P5 Ti4 (I4/m, #87) / LDA / DOS within ~0.2 eV of E<sub>F</sub>: 0.410 states/eV per atom
Ni1 Sb1 Ti1 (P4/nmm, #129) / HISS+SOC / DOS within ~0.2 eV of E<sub>F</sub>: 0.355 states/eV per atom
B19 MoPt, uniaxial strain ∥ [001]: +0.5% / HSE06 / DOS within ~0.2 eV of E<sub>F</sub>: 0.396 states/eV per atom / average v<sub>F</sub>: 5.865 10⁵ m/s / strain-induced change in total energy: 0.512 meV/atom / uniaxial normal stress (compression negative): 2.231 GPa
Fe3 V1 (Pm-3m, #221), uniaxial strain ∥ [111]: +1% / SCAN (remark: doubtful) / DOS within ~0.2 eV of E<sub>F</sub>: 0.798 states/eV per atom / average v<sub>F</sub>: 2.548 10⁵ m/s / spin polarization near the Fermi level: -92.36 % / largest on-site spin moment: 2.317 Bohr magnetons / strain-induced change in total energy: -2.746 meV/atom / uniaxial normal stress (compression negative): -4.068 GPa
Ru5Ni (P-6m2), +3.6% uniaxial strain along [1-100], other dimensions held / r2SCAN / DOS within ~0.2 eV of E<sub>F</sub>: 0.953 states/eV per atom / strain-induced change in total energy: 26.65 meV/atom / uniaxial normal stress (compression negative): 17.29 GPa
Ge1 Mo1 Si1 (I4mm, #107) / WC / DOS within ~0.2 eV of E<sub>F</sub>: 0.129 states/eV per atom
Hf3 Sc2 Zn1 (P4/mmm, #123) / r2SCAN+SOC / DOS within ~0.2 eV of E<sub>F</sub>: 0.996 states/eV per atom
Y3ZrN4 (Cmmm) / HSE06 / DOS within ~0.2 eV of E<sub>F</sub>: 0.130 states/eV per atom
Ag1 Au1 Zr2 (Pmmm, #47), using the Zr<sub>2</sub>AuZn cell parameters / r2SCAN / DOS within ~0.2 eV of E<sub>F</sub>: 0.898 states/eV per atom / average v<sub>F</sub>: 4.900 10⁵ m/s / ħω_p (directional average): 6.417 eV / ρ<sub>0λ</sub> averaged over transport directions: 7.515 10⁻¹⁶ Ω m²
AgAl (Pmma) / vdW-DF3-opt1 / DOS within ~0.2 eV of E<sub>F</sub>: 0.211 states/eV per atom / average v<sub>F</sub>: 9.074 10⁵ m/s
orthorhombic Ag<sub>3</sub>Sn / MS-B86bl / DOS within ~0.2 eV of E<sub>F</sub>: 0.275 states/eV per atom
Nb1 Ru3 Ta1 W1 (P4mm, #99) / OFR2 / DOS within ~0.2 eV of E<sub>F</sub>: 0.838 states/eV per atom